Computed values

When a loss peak (mostly the O-H stretch of OH bonded to Si) in the infrared difference spectrum (after less before, reacting groups only, field normal to the surface, 20 cm-1 line width) of the step O-H* + Hf(MeCp)2Me(OMe) → O-Hf(MeCp)2(OMe)* + CH4 on SiO2(101) (α-cristobalite, 4.9 single silanols/nm²) (simulation cell of 1.6 nm²) is calculated with r2SCAN+rVV10 (remark: not checked against measurements; the product may have lower forms), the IR intensity loss per cell (equivalent single line of the same peak height) is 8.9 km/mol.

We ran r2SCAN+rVV10 on a loss peak (mostly the Si-H stretch of SiH bonded to three Si) in the infrared difference spectrum (after less before, reacting groups only, field normal to the surface, 20 cm-1 line width) of the step Si-H* + HfCl4 → Si-HfCl3* + HCl on H-passivated Si(110) surface with one H bonded to each top-layer Si (simulation cell of 1.3 nm²) (remark: not checked against measurements; this method's intensities are noisy on Si and Ge, and weak ones by twofold or more; the product may have lower forms) and found that its IR intensity loss per cell (equivalent single line of the same peak height) is 9.4 km/mol.

When a loss peak (mostly the antisymmetric N-H stretch of hydrogen-bonded NH2 bonded to Hf and Si) in the infrared difference spectrum (after less before, reacting groups only, field normal to the surface, 20 cm-1 line width) of the step N-HfCl3* + NH3 → N-HfCl2(NH2)* + HCl (earlier: HfCl4 binds at N-H and loses Cl as HCl) on (0001)-oriented β-Si3N4 with 6.0 NH2 and 6.0 NH surface species per nm² (simulation cell of 1.5 nm²) is calculated with r2SCAN+rVV10 (remark: not checked against measurements; the product may have lower forms), the IR intensity loss per cell (equivalent single line of the same peak height) is 16 km/mol.

When a loss peak (mostly the Ge-H stretch of GeH bonded to three Ge) in the infrared difference spectrum (after less before, reacting groups only, field normal to the surface, 20 cm-1 line width) of the step SiH4(g) → SiH3* + H* (at two bonded surface atoms (bare Ge and bare Ge)) on otherwise H-covered Ge(110) (1.4 nm² cell) is calculated with r2SCAN+rVV10 (remark: not checked against measurements; this method's intensities are noisy on Si and Ge, and weak ones by twofold or more; the product may have lower forms), the IR intensity loss per cell (equivalent single line of the same peak height) is 11 km/mol.

When a loss peak (mostly the Si-H stretch of SiH bonded to three C) in the infrared difference spectrum (after less before, reacting groups only, field normal to the surface, 20 cm-1 line width) of the step SiH2(g) + H* → SiH3* (at a surface Si atom at a step's edge; with very narrow terraces) on (000-1)-oriented 4H-SiC with bilayer surface steps and an adlayer of H (simulation cell of 2.6 nm²) is calculated with r2SCAN+rVV10 (remark: not checked against measurements; the product may have lower forms), the IR intensity loss per cell (equivalent single line of the same peak height) is 6.5 km/mol.

When a loss peak (mostly the O-H stretch of OH bonded to two Hf) in the infrared difference spectrum (after less before, reacting groups only, field normal to the surface, 20 cm-1 line width) of the step O-H* + O-HfCl3* → (O)2HfCl2* + HCl (earlier: HfCl4 binds at O-H and loses Cl as HCl) on hydroxylated (-111)-oriented monoclinic HfO2 surface with 2.3 × 10¹⁴ terminal and 2.3 × 10¹⁴ bridging OH per cm² (simulation cell of 1.3 nm²) is calculated with r2SCAN+rVV10 (remark: not checked against measurements; the product may have lower forms), the IR intensity loss per cell (equivalent single line of the same peak height) is 1.9 km/mol.